Computed values

We ran ωB97X-D3(BJ) on gaseous Nb(N(CH3)2)4(CH3O) and found that its dipole moment is 1.53 D.
We ran ωB97M-V without VV10//ωB97X-D3(BJ) on gaseous Co(NH2)(cod) (name: amido(1,5-cyclooctadiene)cobalt) and found that its dipole moment is 2.56 D.
We ran rev-vdW-DF2 on gaseous Ga(C13H25N2)(C4H9)2 (C13H25N2 has SMILES CC(=CC(C)=NC(C)(C)C)[N-]C(C)(C)C, C4H9 has SMILES [CH2-]C(C)C) (from the P21/c structure with 4 formula units per primitive unit cell, hypothetical, modelled on the Al analogue's crystal packing) and found that its dipole moment is 1.92 D, its mean Ga-N bond length is 2.029 Å and its mean Ga-C bond length is 2.015 Å.
We ran ωB97X-D3(BJ) on gaseous MoH4Cl and found that its dipole moment is 0.76 D.
We ran rev-vdW-DF2 on gaseous Ti(C11H19N2)3(C4H6N3) (C11H19N2 has SMILES CC(C)(C)c1cc(C(C)(C)C)[n-]n1, C4H6N3 has SMILES Cc1n[n-]c(C)n1) (from the crystal with space group P21/c, 4 formula units per primitive cell, an ordered model of a disordered crystal) and found that its dipole moment is 4.66 D and its mean Ti-N bond length is 2.040 Å.
When gaseous RhH(EtCp)(GeH3)(CO) is calculated with ωB97X-D3(BJ), the dipole moment is 3.22 D.
We ran rev-vdW-DF2 on gaseous In2(C7H16NO)2(tBu)4 (C7H16NO has SMILES CC(C)(C)NCCC[O-]) (from the crystal with space group C2/c, 4 formula units per primitive cell, hypothetical packing copied from the Ga analogue, an ordered model of a disordered crystal) and found that its dipole moment is 1.49 D, its mean In-O bond length is 2.203 Å and its mean In-C bond length is 2.232 Å.
When gaseous Ru(NH2)2Cl2 is calculated with ωB97X-D3(BJ), the dipole moment is 5.42 D.
When gaseous Ti(CH2Ph)Cl3 (name: (benzyl)trichlorotitanium) is calculated with ωB97M-V without VV10//ωB97X-D3(BJ), the dipole moment is 2.47 D.
We ran ωB97M-V without VV10//ωB97X-D3(BJ) on gaseous W(vtms)(CO)4 (name: tetracarbonyl(vinyltrimethylsilane)tungsten) and found that its dipole moment is 4.86 D.
We ran rev-vdW-DF2 on gaseous Sm(C4H14NSi2)3(thf)2 (C4H14NSi2 has SMILES C[SiH](C)[N-][SiH](C)C) (from the crystal with space group P21/c, Z = 4 per primitive cell) and found that its dipole moment is 1.45 D, its mean Sm-N bond length is 2.327 Å and its mean Sm-O bond length is 2.464 Å.
When gaseous MnSn(C12H26N2)(C5H5)(CO)2 (C12H26N2 has SMILES CC([N-]C(C)(C)C)C(C)[N-]C(C)(C)C) (from the crystal with space group P21/c, 4 formula units per primitive cell, an ordered model of a disordered crystal) is calculated with rev-vdW-DF2, the dipole moment is 4.19 D, the mean Mn-C bond length is 2.030 Å, the mean Sn-N bond length is 2.050 Å and the mean Mn-Sn bond length is 2.470 Å.